Relaxed structures from a DFT study of these cases:
- a C vacancy with 2 N in place of 2 Si beside it near the interface of SiO2 on the polar faces of 4H-SiC
- a C vacancy near the interface of SiO2 on the polar faces of 4H-SiC

They can include metastable forms and reference structures, such as a clean host or a free molecule. Learned potentials proposed many of the starting structures, and made any amorphous part.

A periodic cell (C90H8N2O63Si118, charge -1, net moment 1 μB), relaxed in r2SCAN:
281
Lattice="11.0972 0 0 -0.4268 11.089 0 -0.8096 0.6209 25.9901" pbc="T T T"
C 4.037 4.667 0.506
C 3.146 7.665 0.637
C 4.919 1.662 0.654
C 0.947 5.336 0.738
C 6.132 6.901 0.714
C 8.252 9.069 0.721
C 10.826 0.152 0.779
C 7.936 1.079 0.758
C 1.862 2.417 0.769
C 9.986 3.087 0.797
C 7.008 3.926 0.793
C 9.16 6.105 0.825
C 0.16 8.331 0.817
C 5.282 9.854 0.799
C 2.296 10.601 0.772
Si 3.605 2.929 1.241
Si 2.73 5.89 1.179
Si 5.712 5.166 1.308
Si 7.008 10.36 1.299
Si 1.435 0.7 1.399
Si 6.573 2.211 1.372
Si 0.58 3.612 1.396
Si 8.712 4.354 1.407
Si -0.248 6.625 1.446
Si 7.828 7.361 1.37
Si 4.853 8.126 1.352
Si 1.874 8.86 1.36
Si 9.959 9.541 1.4
Si 4.013 11.08 1.384
Si 9.607 1.403 1.519
C 2.726 5.886 3.128
C 3.597 2.936 3.169
C 5.701 5.153 3.205
C 7.849 7.363 3.249
C 4.853 8.119 3.235
C 1.884 8.849 3.248
C 7.007 10.354 3.218
C 1.442 0.707 3.278
C 6.569 2.189 3.255
C 0.591 3.642 3.27
C 8.71 4.393 3.276
C -0.245 6.613 3.296
C 9.973 9.563 3.28
C 4.012 11.078 3.261
C 9.573 1.425 3.354
Si 2.313 4.167 3.825
Si 4.423 6.388 3.838
Si 6.144 0.472 3.9
Si 3.159 1.217 3.878
Si 0.181 1.93 3.95
Si 8.268 2.67 3.923
Si 5.286 3.427 3.86
Si 10.422 4.884 3.901
Si 7.414 5.636 3.87
Si 1.473 7.116 3.865
Si 9.557 7.844 3.908
Si 6.566 8.616 3.87
Si 3.583 9.354 3.898
Si 0.593 10.065 3.905
Si 8.696 10.79 3.935
C 2.311 4.175 5.723
C 4.427 6.4 5.733
C 6.141 0.466 5.795
C 3.155 1.216 5.776
C 0.168 1.927 5.828
C 8.261 2.668 5.804
C 5.286 3.426 5.752
C 10.423 4.891 5.768
C 7.422 5.64 5.751
C 1.469 7.125 5.757
C 9.56 7.846 5.785
C 6.565 8.616 5.772
C 3.584 9.364 5.797
C 0.594 10.066 5.796
C 8.688 10.792 5.819
Si 1.461 0.697 6.437
Si 9.536 1.43 6.442
Si 6.543 2.185 6.442
Si 3.58 2.946 6.382
Si 0.613 3.669 6.39
Si 8.711 4.403 6.387
Si 5.704 5.163 6.363
Si 2.736 5.891 6.385
Si -0.238 6.617 6.388
Si 7.841 7.367 6.39
Si 4.859 8.122 6.412
Si 1.886 8.846 6.426
Si 9.982 9.567 6.431
Si 6.978 10.329 6.467
Si 4.011 11.093 6.451
C 3.555 2.964 8.241
C 8.732 4.399 8.238
C 5.701 5.175 8.216
C 1.467 0.685 8.329
C 9.525 1.418 8.321
C 6.52 2.198 8.337
C 0.614 3.663 8.258
C 2.732 5.894 8.271
C -0.226 6.62 8.258
C 7.845 7.373 8.26
C 4.862 8.133 8.308
C 1.895 8.848 8.32
C 9.984 9.566 8.31
C 6.967 10.343 8.382
C 4.013 11.123 8.365
Si 1.878 2.435 8.907
Si 10.016 3.139 8.873
Si 6.986 3.94 8.858
Si 4.019 4.669 8.883
Si 1.039 5.375 8.914
Si 9.149 6.144 8.853
Si 6.143 6.876 8.911
Si 3.171 7.598 8.94
Si 0.183 8.334 8.927
Si 8.261 9.087 8.943
Si -0.686 11.293 8.94
Si 5.24 9.867 9.021
Si 2.363 10.559 8.999
Si 7.794 1.007 9.051
Si 4.787 1.804 9.07
C 7.044 4.027 10.614
C 10.072 3.098 10.726
C 9.189 6.145 10.699
C 1.931 2.393 10.796
C 4.066 4.616 10.771
C 1.063 5.336 10.818
C 6.154 6.876 10.798
C 3.188 7.54 10.84
C 0.195 8.309 10.811
C 8.25 9.073 10.829
C -0.629 11.264 10.821
C 2.505 10.474 10.94
C 7.824 0.992 11.045
C 5.12 9.856 10.973
Si 8.722 4.358 11.107
Si 3.723 2.817 11.254
Si 5.813 5.08 11.348
Si 1.546 0.66 11.417
Si 0.632 3.604 11.446
Si 2.786 5.805 11.44
Si -0.241 6.56 11.407
Si 7.878 7.299 11.404
Si 10.001 9.546 11.419
Si 9.622 1.437 11.508
Si 4.881 8.05 11.502
Si 1.912 8.761 11.457
Si 6.946 10.299 11.512
N 3.937 10.673 11.62
N 6.746 1.772 11.756
C 8.784 4.295 12.832
C 6.746 2.038 13.248
C 5.861 5.022 13.231
C 4.022 10.842 13.184
C 1.506 0.628 13.257
C 3.685 2.808 13.29
C 2.821 5.792 13.342
C -0.257 6.494 13.309
C 7.923 7.227 13.305
C 1.887 8.719 13.324
C 10.031 9.524 13.286
C 0.616 3.579 13.397
C 4.94 7.975 13.44
C 7.044 10.207 13.376
C 9.652 1.414 13.476
Si 3.227 1.063 13.828
Si 5.434 3.304 13.796
Si 7.671 5.383 13.794
Si 6.164 0.342 13.87
Si 8.418 2.829 13.887
Si 10.236 4.751 13.855
Si 4.594 6.205 13.908
Si 1.448 6.992 13.91
Si 9.621 7.772 13.858
Si 0.643 9.992 13.884
Si 0.291 1.835 14.005
Si 2.331 4.102 13.957
Si 6.682 8.461 13.997
Si 3.571 9.122 14.035
Si 8.752 10.744 13.954
C 8.768 4.373 15.158
H 1.3 7.03 15.361
O 5.927 0.382 15.492
O 3.075 0.916 15.48
O 5.573 3.461 15.461
O 4.829 6.018 15.538
O 9.578 7.911 15.492
O 0.713 10.168 15.53
O 2.121 4.339 15.6
O 7.023 8.505 15.635
O 8.754 10.486 15.59
O 0.552 1.631 15.668
O 3.351 8.853 15.667
Si 8.524 8.969 16.14
Si 1.654 0.491 16.175
H 8.751 4.413 16.244
Si 5.254 4.723 16.428
Si 2.496 4.984 17.044
Si 6.182 0.675 17.053
H 10.433 1.633 17.067
O 2.534 6.602 17.082
Si 3.104 8.126 17.108
O 7.44 1.682 17.24
O 3.965 4.378 17.357
O 6.346 5.096 17.563
O 4.879 1.398 17.712
O 8.821 8.925 17.707
O 4.552 8.091 17.815
O 6.049 10.333 17.78
O 1.371 11.425 17.78
O 10.009 1.421 17.912
O 2.073 8.956 18.055
Si 8.596 2.058 18.315
O 1.574 4.458 18.273
O 8.741 3.68 18.461
O 8.991 6.406 18.638
Si 5.618 8.998 18.599
Si 8.446 7.916 18.904
Si 1.531 10.232 18.898
O 6.834 8.004 18.988
Si 4.585 2.136 19.128
Si 5.918 4.936 19.158
O 3.03 2.523 19.329
O 5.532 3.392 19.41
Si 8.724 4.997 19.411
Si 1.912 3.635 19.638
H 4.863 5.853 19.577
O 0.1 10.003 19.616
O 8.143 1.388 19.724
O 4.963 9.488 19.985
O 7.249 5.171 20.055
O 2.573 10.542 20.125
O 0.549 2.932 20.17
O 9.119 8.491 20.246
O 5.016 1.072 20.257
O 9.811 4.793 20.585
Si 4.115 10.677 20.648
Si -0.978 9.647 20.771
O 2.42 4.623 20.855
Si 8.655 1.107 21.227
O 9.227 10.913 21.247
Si -0.509 3.536 21.254
O 9.532 2.401 21.683
O 1.04 6.666 21.755
O -0.198 9.017 22.049
O 7.343 0.898 22.18
Si 1.637 5.208 22.159
O 4.534 10.616 22.215
O 0.397 4.171 22.463
Si 0.203 7.63 22.753
Si 5.61 11.515 23.051
O 9.96 6.814 23.207
O 2.515 5.461 23.498
O 5.181 1.567 23.786
O 1.154 7.917 24.038
O 8.802 4.497 24.113
O 9.721 2.07 24.327
O 4.164 3.728 24.253
O 5.047 6.041 24.312
O 3.921 8.241 24.284
O 6.658 8.286 24.3
O 2.342 10.153 24.341
O 6.15 10.694 24.322
O -0.023 11.301 24.346
O 2.611 1.628 24.38
O 8.695 10.41 24.352
Si 9.568 5.91 24.485
Si 3.668 5.193 24.613
Si 4.081 2.223 24.754
Si 5.297 7.557 24.839
Si 2.421 8.6 24.779
Si 7.3 9.709 24.86
Si 1.477 11.368 24.921
Si 9.607 11.67 24.907
Si 8.761 3.16 25.064
O 7.404 2.184 25.344
O -0.116 5.695 25.296
O 8.53 6.805 25.363
H 0.968 3.045 25.664
H 6.228 4.528 25.689
H -0.671 8.913 25.711
H 4.444 10.49 25.696

A periodic cell (C90H8N2O63Si118, charge +4), relaxed in r2SCAN:
281
Lattice="11.0972 0 0 -0.4268 11.089 0 -0.8096 0.6209 25.9901" pbc="T T T"
C 4.045 4.635 0.507
C 4.918 1.633 0.647
C 3.158 7.63 0.623
C 7.948 1.043 0.731
C 0.952 5.298 0.72
C 6.147 6.865 0.702
C 8.266 9.03 0.702
C 10.836 0.115 0.759
C 1.869 2.386 0.761
C 9.995 3.049 0.784
C 7.015 3.891 0.78
C 9.176 6.064 0.805
C 0.172 8.293 0.808
C 5.29 9.817 0.785
C 2.302 10.565 0.756
Si 3.612 2.902 1.219
Si 2.744 5.865 1.161
Si 6.575 2.177 1.338
Si 5.72 5.137 1.286
Si 4.863 8.088 1.327
Si 1.886 8.827 1.335
Si 7.018 10.324 1.259
Si 1.441 0.663 1.369
Si 0.582 3.577 1.38
Si 8.721 4.316 1.384
Si -0.237 6.601 1.442
Si 7.835 7.335 1.352
Si 9.966 9.508 1.373
Si 4.016 11.045 1.35
Si 9.62 1.365 1.491
C 2.738 5.851 3.135
C 6.583 2.155 3.241
C 3.605 2.902 3.166
C 5.716 5.118 3.202
C 7.863 7.323 3.246
C 4.867 8.074 3.228
C 1.891 8.81 3.239
C 7.022 10.313 3.196
C 4.021 11.036 3.246
C 1.451 0.671 3.265
C 9.588 1.39 3.34
C 0.601 3.611 3.272
C 8.722 4.363 3.269
C -0.234 6.576 3.3
C 9.986 9.527 3.269
Si 6.159 0.429 3.841
Si 3.165 1.181 3.833
Si 5.296 3.396 3.821
Si 2.324 4.134 3.803
Si 4.438 6.345 3.827
Si 6.577 8.579 3.839
Si 0.196 1.896 3.922
Si 8.29 2.639 3.878
Si 10.429 4.848 3.892
Si 7.425 5.599 3.855
Si 1.486 7.08 3.852
Si 9.568 7.812 3.891
Si 3.592 9.306 3.854
Si 0.604 10.03 3.879
Si 8.709 10.754 3.901
C 5.301 3.392 5.745
C 2.322 4.139 5.736
C 6.156 0.424 5.758
C 3.165 1.176 5.76
C 0.188 1.895 5.82
C 8.293 2.642 5.782
C 10.428 4.854 5.788
C 7.432 5.603 5.766
C 4.45 6.348 5.76
C 1.483 7.08 5.766
C 9.572 7.812 5.784
C 6.576 8.578 5.761
C 3.591 9.3 5.774
C 0.607 10.031 5.792
C 8.703 10.76 5.803
Si 6.583 2.151 6.313
Si 3.589 2.908 6.317
Si 4.018 11.022 6.326
Si 1.467 0.661 6.41
Si 9.563 1.395 6.399
Si 0.622 3.632 6.38
Si 8.715 4.372 6.385
Si 5.731 5.116 6.374
Si 2.752 5.854 6.383
Si -0.229 6.585 6.376
Si 7.855 7.338 6.37
Si 4.878 8.075 6.388
Si 1.889 8.803 6.402
Si 9.993 9.534 6.406
Si 6.996 10.288 6.415
C 1.477 0.66 8.338
C 9.551 1.399 8.295
C 6.57 2.142 8.261
C 3.587 2.907 8.282
C 0.639 3.632 8.273
C 8.718 4.36 8.293
C 5.736 5.104 8.303
C 2.753 5.843 8.298
C -0.222 6.589 8.266
C 7.848 7.35 8.258
C 4.873 8.084 8.311
C 1.901 8.808 8.318
C 9.989 9.543 8.303
C 4.015 11.03 8.295
C 6.975 10.312 8.358
Si 4.863 1.666 8.569
Si 9.151 6.134 8.841
Si 1.889 2.398 8.915
Si 10.039 3.112 8.862
Si 7 3.834 8.887
Si 4.03 4.624 8.915
Si 1.043 5.354 8.918
Si 6.162 6.846 8.908
Si 3.176 7.564 8.935
Si 0.179 8.311 8.916
Si 8.269 9.068 8.922
Si -0.683 11.265 8.922
Si 7.843 0.96 8.957
Si 5.259 9.811 8.974
Si 2.347 10.519 8.96
C 10.072 3.097 10.731
C 9.141 6.146 10.695
C 1.927 2.387 10.825
C 7.004 3.646 10.814
C 4.055 4.583 10.829
C 1.047 5.346 10.838
C 6.163 6.811 10.803
C 3.184 7.548 10.849
C 0.169 8.318 10.811
C 8.208 9.122 10.818
C -0.661 11.275 10.814
C 7.752 1.14 10.936
C 2.511 10.496 10.917
C 5.089 9.891 10.951
Si 8.781 4.369 11.133
Si 1.509 0.65 11.442
Si 5.791 5.052 11.429
Si -0.268 6.576 11.428
Si 7.858 7.332 11.424
Si 9.974 9.561 11.427
Si 9.62 1.456 11.518
N 6.945 2.292 11.539
Si 0.588 3.647 11.496
Si 2.736 5.856 11.501
Si 4.874 8.027 11.524
Si 1.885 8.763 11.469
Si 6.914 10.372 11.505
Si 3.386 3.098 11.628
N 3.913 10.655 11.595
C 8.748 4.356 12.848
C 6.664 2.197 13.044
C 4.005 10.922 13.113
C 1.462 0.664 13.259
C 5.823 5.09 13.266
C -0.291 6.54 13.325
C 7.894 7.28 13.308
C 1.862 8.782 13.322
C 9.998 9.565 13.282
C 0.561 3.63 13.418
C 2.78 5.852 13.394
C 4.922 8.038 13.435
C 7.019 10.281 13.353
C 9.597 1.46 13.464
C 3.594 2.892 13.453
Si 6.164 0.445 13.782
Si 7.642 5.455 13.832
Si 3.158 1.079 13.887
Si 8.405 2.903 13.902
Si 5.388 3.411 13.873
Si 10.199 4.814 13.898
Si 9.588 7.825 13.881
Si 0.594 10.035 13.917
Si 0.257 1.88 14.04
Si 4.558 6.281 13.962
Si 1.403 7.068 13.954
Si 6.665 8.525 14.013
Si 8.729 10.784 13.972
Si 2.211 4.212 14.097
Si 3.539 9.158 14.051
C 8.713 4.421 15.178
O 5.963 0.677 15.372
H 1.24 7.138 15.398
O 3.046 0.854 15.503
O 5.596 3.552 15.494
O 9.547 7.956 15.498
O 0.634 10.214 15.545
O 0.58 1.705 15.642
O 4.84 6.097 15.557
O 7.009 8.567 15.624
O 8.725 10.533 15.584
O 1.945 4.463 15.681
O 3.33 8.926 15.651
Si 1.583 0.528 16.227
Si 8.51 9.024 16.176
H 8.685 4.427 16.264
Si 5.23 4.81 16.492
Si 6.218 0.79 17.005
Si 2.43 5.09 17.122
O 2.503 6.699 17.059
Si 3.083 8.213 17.132
O 7.543 1.701 17.196
O 3.896 4.438 17.312
O 6.31 5.187 17.61
O 6.011 10.382 17.598
O 4.941 1.524 17.685
O 8.838 8.988 17.72
O 4.542 8.156 17.778
O 1.296 11.494 17.819
O 10.026 1.482 17.963
O 2.047 9.056 18.033
Si 8.598 2.112 18.367
O 1.541 4.576 18.354
H -0.316 1.761 18.494
O 8.722 3.738 18.472
Si 5.618 9.091 18.529
O 8.971 6.46 18.628
Si 8.434 7.967 18.916
O 6.821 8.088 18.919
Si 1.496 10.288 18.94
Si 4.579 2.219 19.123
Si 5.911 5.033 19.229
O 3.007 2.58 19.251
O 5.486 3.495 19.425
Si 8.726 5.058 19.43
H 4.858 5.962 19.627
O 0.066 10.045 19.634
O 8.045 1.456 19.748
Si 1.909 3.675 19.672
O 4.98 9.629 19.889
O 7.258 5.244 20.092
O 2.555 10.592 20.136
O 0.53 2.949 20.152
O 4.974 1.158 20.256
O 9.081 8.533 20.265
O 9.831 4.844 20.579
Si 4.105 10.749 20.63
Si 10.085 9.684 20.795
O 2.436 4.613 20.902
Si 8.614 1.15 21.235
O 9.2 10.967 21.235
Si -0.524 3.571 21.257
O 9.503 2.447 21.666
O 1.044 6.682 21.755
O -0.225 9.039 22.059
O 7.334 0.924 22.215
Si 1.629 5.227 22.179
O 4.535 10.63 22.186
O 0.388 4.186 22.469
Si 0.193 7.646 22.739
Si 5.607 11.498 23.054
O 9.959 6.809 23.198
O 2.495 5.48 23.528
O 5.184 1.529 23.824
O 1.135 7.926 24.04
O 8.808 4.476 24.11
O 4.139 3.702 24.24
O 9.736 2.036 24.308
O 5.064 5.994 24.317
O 3.934 8.199 24.272
O 6.685 8.23 24.291
O 2.387 10.135 24.339
O 8.7 10.371 24.334
O 6.142 10.64 24.309
O -0.016 11.242 24.331
O 2.589 1.612 24.379
Si 9.575 5.89 24.454
Si 3.669 5.171 24.595
Si 4.062 2.199 24.735
Si 2.433 8.574 24.747
Si 5.312 7.517 24.81
Si 7.307 9.667 24.824
Si 1.484 11.332 24.89
Si 9.615 11.63 24.869
Si 8.775 3.126 25.034
O 7.419 2.144 25.334
O -0.116 5.689 25.299
O 8.557 6.785 25.371
H 0.974 3.02 25.655
H 6.235 4.501 25.674
H -0.659 8.863 25.702
H 4.45 10.446 25.681

A periodic cell (C90H8N2O63Si118, charge +4, net moment 2 μB), relaxed in r2SCAN:
281
Lattice="11.0972 0 0 -0.4268 11.089 0 -0.8096 0.6209 25.9901" pbc="T T T"
C 4.038 4.635 0.507
C 4.916 1.633 0.647
C 3.159 7.631 0.621
C 7.946 1.041 0.73
C 0.936 5.284 0.705
C 6.155 6.861 0.702
C 8.27 9.03 0.699
C 10.837 0.114 0.756
C 1.868 2.386 0.76
C 9.991 3.041 0.778
C 7.009 3.888 0.777
C 9.187 6.045 0.782
C 0.177 8.295 0.804
C 5.291 9.817 0.784
C 2.304 10.567 0.755
Si 3.61 2.9 1.226
Si 2.749 5.876 1.173
Si 6.571 2.173 1.343
Si 5.718 5.136 1.294
Si 4.866 8.092 1.332
Si 1.892 8.834 1.341
Si 7.016 10.326 1.264
Si 1.441 0.663 1.373
Si 0.573 3.564 1.388
Si 8.716 4.301 1.386
Si 7.833 7.35 1.362
Si 9.967 9.514 1.378
Si 4.017 11.047 1.355
Si 9.616 1.359 1.494
Si -0.232 6.623 1.458
C 2.734 5.851 3.133
C 6.582 2.154 3.241
C 3.603 2.902 3.166
C 5.714 5.117 3.202
C 7.867 7.322 3.244
C 4.866 8.074 3.227
C 1.891 8.811 3.239
C 7.022 10.313 3.196
C 4.021 11.037 3.247
C 1.451 0.671 3.264
C 9.587 1.389 3.339
C 0.599 3.612 3.27
C 8.72 4.362 3.264
C -0.236 6.576 3.298
C 9.987 9.527 3.268
Si 3.165 1.181 3.842
Si 5.295 3.394 3.829
Si 2.323 4.132 3.81
Si 4.439 6.346 3.833
Si 6.576 8.581 3.846
Si 6.158 0.43 3.85
Si 0.194 1.894 3.928
Si 8.287 2.636 3.885
Si 10.426 4.845 3.897
Si 7.423 5.597 3.86
Si 1.488 7.084 3.86
Si 9.567 7.817 3.9
Si 3.593 9.309 3.863
Si 0.605 10.032 3.885
Si 8.708 10.755 3.907
C 5.3 3.392 5.746
C 2.321 4.138 5.734
C 6.155 0.424 5.761
C 3.165 1.177 5.761
C 0.186 1.896 5.818
C 8.29 2.641 5.782
C 10.426 4.854 5.785
C 7.431 5.603 5.763
C 4.448 6.348 5.757
C 1.481 7.081 5.764
C 9.571 7.813 5.785
C 6.576 8.578 5.76
C 3.591 9.302 5.775
C 0.606 10.032 5.792
C 8.702 10.76 5.803
Si 6.579 2.151 6.329
Si 3.589 2.907 6.33
Si 4.018 11.026 6.342
Si 1.467 0.662 6.417
Si 9.562 1.396 6.405
Si 0.622 3.632 6.384
Si 8.713 4.371 6.39
Si 5.729 5.116 6.379
Si 2.751 5.853 6.388
Si -0.23 6.584 6.382
Si 7.853 7.338 6.376
Si 4.876 8.076 6.393
Si 1.889 8.805 6.408
Si 9.992 9.536 6.412
Si 6.995 10.289 6.422
C 1.477 0.66 8.335
C 9.551 1.4 8.294
C 6.567 2.142 8.264
C 3.585 2.908 8.28
C 0.638 3.632 8.271
C 8.716 4.36 8.289
C 5.735 5.105 8.297
C 2.752 5.844 8.295
C -0.222 6.588 8.264
C 7.848 7.35 8.257
C 4.873 8.085 8.308
C 1.9 8.807 8.317
C 9.988 9.543 8.302
C 4.015 11.033 8.298
C 6.975 10.312 8.356
Si 4.861 1.669 8.619
Si 9.15 6.133 8.844
Si 1.888 2.398 8.919
Si 10.038 3.113 8.867
Si 6.998 3.836 8.891
Si 4.03 4.625 8.918
Si 1.043 5.353 8.922
Si 6.16 6.846 8.91
Si 3.175 7.564 8.939
Si 0.179 8.311 8.919
Si 8.268 9.068 8.925
Si -0.683 11.266 8.926
Si 7.843 0.96 8.963
Si 5.259 9.81 8.978
Si 2.347 10.519 8.965
C 10.074 3.1 10.731
C 9.141 6.146 10.694
C 1.926 2.386 10.824
C 7.012 3.661 10.807
C 4.057 4.584 10.825
C 1.048 5.344 10.837
C 6.163 6.814 10.801
C 3.183 7.545 10.848
C 0.169 8.317 10.81
C 8.209 9.123 10.818
C -0.66 11.276 10.813
C 7.762 1.134 10.932
C 5.095 9.885 10.947
C 2.506 10.492 10.916
Si 8.776 4.367 11.136
Si 1.509 0.65 11.442
Si 5.793 5.052 11.426
Si -0.268 6.573 11.431
Si 7.858 7.332 11.424
Si 9.974 9.562 11.428
Si 9.615 1.458 11.515
N 6.923 2.29 11.529
Si 0.594 3.643 11.496
Si 2.741 5.849 11.499
Si 4.872 8.031 11.521
Si 1.885 8.762 11.469
Si 6.912 10.377 11.502
Si 3.42 3.066 11.607
N 3.912 10.674 11.585
C 8.758 4.36 12.85
C 6.671 2.203 13.061
C 4.003 10.921 13.123
C 1.465 0.663 13.259
C 5.826 5.088 13.264
C -0.288 6.538 13.325
C 7.895 7.28 13.307
C 1.861 8.777 13.322
C 9.999 9.565 13.281
C 7.019 10.284 13.35
C 3.599 2.889 13.445
C 0.568 3.628 13.418
C 2.784 5.848 13.391
C 4.921 8.035 13.433
C 9.601 1.462 13.463
Si 6.162 0.45 13.78
Si 7.645 5.452 13.829
Si 3.163 1.08 13.885
Si 8.399 2.899 13.894
Si 5.39 3.407 13.871
Si 10.203 4.809 13.898
Si 9.59 7.823 13.879
Si 0.597 10.034 13.914
Si 0.257 1.878 14.036
Si 4.562 6.28 13.957
Si 1.407 7.063 13.95
Si 6.663 8.528 14.009
Si 3.541 9.163 14.043
Si 8.729 10.788 13.967
Si 2.222 4.203 14.088
C 8.71 4.414 15.176
O 5.964 0.672 15.374
H 1.245 7.13 15.395
O 3.047 0.859 15.504
O 5.59 3.551 15.495
O 9.547 7.957 15.497
O 0.637 10.213 15.544
O 0.577 1.705 15.641
O 4.839 6.096 15.555
O 7.008 8.57 15.621
O 3.333 8.93 15.648
O 8.725 10.536 15.58
O 1.963 4.455 15.677
Si 1.584 0.53 16.22
Si 8.51 9.027 16.169
H 8.679 4.423 16.262
Si 5.232 4.811 16.488
Si 6.215 0.79 17.002
Si 2.436 5.09 17.116
O 2.503 6.699 17.059
Si 3.082 8.215 17.123
O 7.537 1.704 17.2
O 3.903 4.445 17.324
O 6.315 5.183 17.608
O 6.01 10.385 17.605
O 4.939 1.524 17.686
O 8.835 8.991 17.716
O 4.539 8.158 17.78
O 1.295 11.498 17.816
O 10.021 1.471 17.963
O 2.046 9.055 18.028
Si 8.598 2.111 18.364
O 1.544 4.576 18.351
H -0.313 1.763 18.474
O 8.732 3.736 18.477
Si 5.617 9.09 18.528
O 8.973 6.462 18.629
Si 8.432 7.97 18.909
O 6.82 8.087 18.919
Si 1.497 10.29 18.93
Si 4.58 2.22 19.122
Si 5.91 5.033 19.223
O 3.007 2.578 19.258
O 5.484 3.497 19.431
Si 8.724 5.06 19.427
H 4.861 5.966 19.624
O 0.068 10.048 19.632
Si 1.91 3.676 19.666
O 8.043 1.459 19.75
O 4.983 9.626 19.894
O 7.257 5.243 20.09
O 2.555 10.592 20.129
O 0.53 2.955 20.153
O 4.977 1.158 20.256
O 9.079 8.537 20.262
O 9.827 4.85 20.583
Si 4.104 10.75 20.622
Si 10.083 9.689 20.786
O 2.435 4.612 20.903
Si 8.615 1.153 21.232
O 9.201 10.971 21.239
Si -0.528 3.575 21.252
O 9.502 2.451 21.669
O 1.048 6.685 21.753
O -0.229 9.044 22.056
O 7.336 0.925 22.219
Si 1.627 5.226 22.174
O 4.528 10.634 22.184
O 0.38 4.194 22.471
Si 0.196 7.653 22.729
Si 5.604 11.496 23.046
O 9.958 6.811 23.189
O 2.486 5.478 23.532
O 5.187 1.524 23.833
O 1.135 7.93 24.036
O 8.802 4.471 24.108
O 4.14 3.701 24.241
O 9.737 2.033 24.305
O 5.061 5.993 24.318
O 3.938 8.201 24.274
O 6.698 8.217 24.299
O 2.391 10.136 24.34
O 8.701 10.367 24.334
O 6.137 10.626 24.299
O -0.015 11.238 24.331
O 2.588 1.614 24.379
Si 9.57 5.881 24.426
Si 3.665 5.17 24.593
Si 4.063 2.198 24.735
Si 2.434 8.575 24.742
Si 5.313 7.515 24.808
Si 7.306 9.666 24.82
Si 1.486 11.333 24.889
Si 9.617 11.626 24.867
Si 8.77 3.115 25.031
O 7.416 2.138 25.332
O -0.131 5.731 25.305
O 8.572 6.781 25.377
H 0.974 3.019 25.654
H 6.228 4.494 25.672
H -0.654 8.863 25.698
H 4.452 10.448 25.68
